Computed values

Calculations on the reaction cyclo[CH(SiCl3)CHCHCHCH]* → cyclo[CH(SiCl2)CHCHCHCH]* + Cl* on Ni/Si-terminated NiSi(010) (axes b < a < c) with optB88-vdW//rev-vdW-DF2 (remark: the same calculation in rev-vdW-DF2 missed its lab check) yield an activation energy from the adsorbed reactant of 1.44 eV and an ETS relative to the gas-phase reactant of -0.84 eV. With harmonic transition-state theory on rev-vdW-DF2, we obtain for the reaction Rh(Me-amd)(CO)2* + O* → Rh(CH3NC(CH3)NCH2)(CO)2* + OH* on Rh(111) (Me-amd: N,N'-dimethylacetamidinate) (remark: this method missed its lab check on barriers; a bond is so stretched that an adsorbate may be little more than its pieces; a ligand is bound by another atom than usual) a log10 of the reverse reaction rate per site in s⁻¹ at unit coverages and 300 °C of 3.0. With HSE06 (relaxed in HSE06), we obtain for interstitial F in amorphous Ga-Zn oxide (Ga:Zn = 2:1) (at a site where it rests at charge -1 as a fluoride ion, with F bonded to Ga at 1.91 Å, Zn at 1.96 Å, Fermi level at the conduction band minimum, against ½F2) (remark: a learned potential made the glass; not checked against measurements; one site in one model) an energy of formation for charge state -1 of -3.22 eV. With RPBE//rev-vdW-DF2, we obtain for the elementary step SiH4* + Cl* → SiH3* + HCl* on Cu(111) a ΔE‡ from the separately adsorbed reactants of 0.84 eV. With HSE06 on r²SCAN geometries, we obtain for an O atom (neighbours Ga at 1.87 Å (which has 4 O), Zn at 1.97 Å (4 O), In at 2.08 Å (4 O), Zn at 2.37 Å (5 O); 5.29 Å from the defect) at an O vacancy holding one H (charge 0; as H on metal; the missing O was bonded to 2 Ga and 1 Zn; nearest metals Ga at 1.9 Å, Zn at 1.9 Å, Ga at 2.5 Å, Ga at 3.2 Å and In at 3.4 Å) in amorphous In-Ga-Zn oxide (In:Ga:Zn = 1:3:2) (remark: a learned potential made the glass; this form is never the stable one in HSE06) a s-orbital spin population in the atom's PAW sphere of 0.008 electrons and a p-orbital spin population in the atom's PAW sphere of 0.071 electrons. With r2SCAN, we obtain for an O atom (bonded to 2 In and 2 Zn; 2.68 Å from the defect) at an O vacancy (charge 0; the missing O was bonded to 2 In, 1 Ga and 1 Zn; nearest metals Zn at 1.4 Å, In at 2.3 Å, In at 2.4 Å, Ga at 2.4 Å and Zn at 3.5 Å) in amorphous In-Ga-Zn oxide (In:Ga:Zn = 2:1:1) (remark: such values missed their lab check; a learned potential made the glass; it may ionize in a larger cell) a ¹⁷O C_Q of 2.00 MHz and an asymmetry parameter of the nuclear quadrupole interaction of 0.13. Calculations on an isolated pair of neutral Ca and Au atoms (lowest electronic state found, relative to the separate atoms) with scalar-relativistic CCSD(T) (remark: not checked against measurements) yield a pair potential V(r) at r = 1.1 Å of 102.2 eV, a pair potential V(r) at r = 1.2 Å of 66.44 eV, a pair potential V(r) at r = 1.3 Å of 43.43 eV, a pair potential V(r) at r = 1.4 Å of 28.47 eV, a pair potential V(r) at r = 1.5 Å of 18.61 eV and a pair potential V(r) at r = 1.6 Å of 11.92 eV. Calculations on the reaction O-Hf(NEtMe)3* + HCOOH → O-Hf(NEtMe)2(O2CH)* + HNEtMe (co-reactant's ligand exchange; following O-H* + Hf(NEtMe)4 → O-Hf(NEtMe)3* + HNEtMe; the grafted Hf is bonded to one O and one OH of the surface) on α-cristobalite SiO2(101) surface with a single-silanol density of 4.9 nm⁻² (cell cross-section 1.63 nm² parallel to the surface) with RPBE//r²SCAN+rVV10 (remark: r2SCAN+rVV10 missed its lab check on barriers; a higher saddle may lie on the way; a lower path may exist; the saddle may be that of another motion) yield an activation barrier relative to the adsorbed state of 0.34 eV and an energy of the transition state above the separated reactants of 0.40 eV. Calculations on w-AlN:Sc with Sc at 33.3% of cation sites (single-domain (0001) epitaxial film, -1% biaxial strain, alloy modeled by one Al32Sc16N48 SQS) with r²SCAN+rVV10 yield a clamped-ion term e33^(0) of -0.58 C/m², an ion-relaxation contribution to e33 of 2.74 C/m² and a clamped-ion C33 of 377 GPa. Calculations on 3-hexyne adsorbed on Si(100)-(2×1), with one H on each dimer atom (coverage 0.85 per nm², reacted: 2 of its C on 1 Si, inserted into a surface bond, and in the surface 1 Si-Si bond opened) with RPBE-D3//r²SCAN+rVV10 (remark: not checked against measurements; other products may be lower) yield a reactive adsorption energy E_ads vs. gas-phase adsorbate (more negative = stronger binding) of -1.65 eV. With PBE0-D3(BJ)//ωB97X-D3(BJ), we obtain for the MoF5 + SiCl3F abstraction channel of the gas-phase MoF6 + SiCl3 reaction (remark: the same calculation in ωB97M-V missed its lab check on transition metals' reaction enthalpies) an enthalpy of reaction at 298 K of -265.4 kJ/mol. With HSE06, we obtain for Ca at the In position in c-In2O3 (charge 0, spin 1/2, on the In site with 6 O at a mean 2.18 Å, about C1 symmetry, nucleus: In with 6 O at 2.13 to 2.20 Å, 2.16 Å from the atom with the most spin) (remark: a lower, rearranged state exists; the isotropic part lacks core polarization) an indium-115 isotropic HFC constant of -140 MHz and a ¹¹⁵In dipolar hyperfine coupling T (A∥ = A_iso + 2T) of -3.34 MHz. With HSE06-D3(BJ)//r²SCAN+rVV10, we obtain for the reaction Mg* + 2 Cl* + 2 iPrOH(g) → Mg vacancy + Mg(OiPr)2(g) + 2 HCl(g) at a top Mg atom (originally bonded to 5 Cl) on MgCl2 surface with (10-14) orientation (simulation cell with a 1.56 nm² cross-section parallel to the surface) (remark: r2SCAN+rVV10 missed its lab check on which materials etch) an energy of the overall reaction per atom removed of 5.27 eV. With ωB97M-V//ωB97X-D3(BJ), we obtain for gaseous AlFCl2 (name: dichlorofluoroaluminium) (remark: not checked against measurements) an EA (vertical) of 0.06 eV, an adiabatic electron affinity (AEA) of 1.12 eV and an anion vertical electron detachment energy (VEDE) of 2.35 eV. Calculations on a stack of amorphous SiO2 between W(110) electrodes with 1.8 more O per nm² (interface 2) with LAK (remark: one small model of the interface; the same calculation in HSE06 failed its lab check on electron barriers) yield a valence band offset between the electrode Fermi level and the oxide VBM of 3.88 eV. With r²SCAN on r²SCAN+rVV10 geometries, we obtain for a surface Zr atom (bonded to 6 O, and to N of the adsorbate; 1.2 Å below the adsorbate-free surface's top heavy atom) beside the adsorbed product of the step (O)2Zr(NMe2)2* + H2O → (O)2Zr(NMe2)(OH)* + HNMe2 (earlier: Zr(NMe2)4 binds at O-H and loses NMe2 as HNMe2, then the grafted group loses NMe2 as HNMe2 to another O-H) on hydroxylated monoclinic ZrO2 (-111) facet with 4.5 μ-OH groups per nm² (0.75 nm⁻² coverage) (remark: the product may have lower forms) an initial-state Bader charge of Zr (no core hole) of 2.65 e and a Bader charge on core-ionised Zr, counting the hole's positive charge of 2.66 e. With r²SCAN+rVV10, we obtain for the HfI4 adsorption complex on an isolated two-dimensional MoS2 single layer (molecularly adsorbed at 0.72 per nm²) a substrate deformation energy E_def,sub of 0.00 eV, a deformation energy of the adsorbate of 0.00 eV, a ΔE_int of the deformed adsorbate and slab of -0.56 eV, a nonlocal correlation contribution to the adsorption energy (dispersion) of -0.46 eV, a ΔE_ZPE on adsorption of 0.01 eV and a top harmonic vibrational wavenumber of the adsorbate of 218 cm^-1. With PBEsol, we obtain for the band of the bend of SiH bonded to two Ge and Si (2 modes per cell) at the reacting site after the step GeH4(g) → GeH3* + H* (at the two atoms of one dimer (bare Si and bare Si)) on clean Si0.5Ge0.5(001)-2×1 (2.5 nm² cell) (remark: not checked against measurements; the product may have lower forms; rough, from few k-points) an in-plane infrared intensity Ix + Iy per cell of 710 km/mol. Calculations on the gas-phase dissociative electron attachment e⁻ + GaMe(hfac) → GaMe + hfac⁻ (hfac: hexafluoroacetylacetonato) with PBE0-D3(BJ)//ωB97X-D3(BJ) (remark: not checked against measurements) yield a thermochemical onset at 0 K of -0.58 eV. Calculations on tetragonal (P42/nmc) HfO2 with Al on 6.25% of the cation sites and compensating vacancies on 1.56% of the O sites (clamped to the polar phase's (001) plane at -3% biaxial strain, in its own lowest orientation, one quasi-random Hf30Al2O63 cell) with PBEsol (remark: the same calculation in r2SCAN+rVV10 missed its lab check; the tetragonal cell is distorted, and is tetragonal only on average) yield a mean static relative permittivity at constant strain of 27.5, a static ε33^S/ε0 (axis 3 along both the film normal and the fourfold axis) of 21.5, a minimum principal static dielectric constant (clamped, constant strain) of 20.6, a middle eigenvalue of the static dielectric tensor at fixed strain of 30.5 and a highest principal static relative permittivity at constant strain of 31.2. Calculations on an ordered monolayer of the amine C8H19N (R-NH2 → RNH2*, R = octyl) on clean (001) surface of monoclinic HfO2 (3.79 molecules per square nanometre, with 1 in the computational cell) with rev-vdW-DF2 (remark: this kind of calculation missed its lab check) yield a monolayer height, measured from the uncoated surface's highest atom to the molecules' highest atom with H omitted of 7.7 angstrom. With r²SCAN on r²SCAN+rVV10 geometries, we obtain for niobium-doped 2H-WSe2 (P63/mmc) at a doping level of 5.0×10²⁰ atoms/cm³ (3.12% W-site substitution) (neutral impurities arranged periodically in the bulk layered host, at the pure host's r2SCAN+rVV10 lattice constants) (remark: the same calculation in HSE06 missed its lab check) a relative change in the optical effective mass due to spin-orbit coupling for the undoped host at the same hole density in the rigid-band approximation of -17 %. With RPBE on r²SCAN geometries, we obtain for Sb on Ti's site in amorphous Ti42C17N41 (mean over sites) (remark: not checked against measurements; a learned potential made the glass; other atoms move most in some hops; sites were chosen for an easy hop of the host's atom) an activation barrier for a jump into an adjacent vacant Ti site of 0.86 eV. Calculations on the surface reaction ScI(ads) + H(ads) → Sc(ads) + HI(ads) on Al3Sc(111), Al/Sc-terminated with harmonic transition-state theory on rev-vdW-DF2 (remark: this method missed its lab check on barriers; no saddle, and the path may rise further) yield a common logarithm of the rate constant of the forward reaction in s⁻¹ per site, at 200 °C and unit coverages of -14.5, a common logarithm of the rate constant of the forward reaction in s⁻¹ per site, at 300 °C and unit coverages of -9.4 and a common logarithm of the rate constant of the forward reaction in s⁻¹ per site, at 400 °C and unit coverages of -5.8.